Computed values

## Zr3Ni4Si2 (P-62m), (10-10) surface, 5.4 Å film
DFT-HSE06 results
D(E) averaged from about 0.2 eV below to about 0.2 eV above EF: 0.541 states/eV per atom

## (001)-oriented orthorhombic SrGa2Al surface (Pnma, orthorhombic), film thickness 11.4 Å
DFT-r2SCAN results
remark: doubtful
D(E) averaged from about 0.2 eV below to about 0.2 eV above EF: 0.371 states/eV per atom

## Ti2Cr2C3 (C2/m)
DFT-HSE06 results
D(E) averaged from about 0.2 eV below to about 0.2 eV above EF: 0.485 states/eV per atom

## (110)-oriented tetragonal RuIr3 surface (P4/mmm, tetragonal), film thickness 5.7 Å
mBEEF results
remark: doubtful
D(E) averaged from about 0.2 eV below to about 0.2 eV above EF: 1.208 states/eV per atom

## Ti5MnRh4 (P4/mmm), (110) surface, 6.3 Å film
DFT-r2SCAN results
remark: doubtful
D(E) averaged from about 0.2 eV below to about 0.2 eV above EF: 0.642 states/eV per atom
spin polarization near the Fermi level: -11.59 %
largest local spin magnetic moment μ_spin: 3.858 μ_B

## (001)-oriented monoclinic NbWMo2C2 surface (P21, monoclinic), film thickness 12.1 Å
DFT-r2SCAN results
D(E) averaged from about 0.2 eV below to about 0.2 eV above EF: 0.613 states/eV per atom

## Ba2PtPd, (100) film, about 11 Å thick (on the ordered crystal's own axes), with Ni for the outermost Pd
DFT-PBEsol results
D(E) averaged from about 0.2 eV below to about 0.2 eV above EF: 0.480 states/eV per atom

## (010)-oriented orthorhombic CrCoP surface (Pnma, orthorhombic), film thickness 7.0 Å
DFT-PBEsol results
D(E) averaged from about 0.2 eV below to about 0.2 eV above EF: 0.831 states/eV per atom
spin polarization near the Fermi level: 34.70 %
largest local spin magnetic moment μ_spin: 2.570 μ_B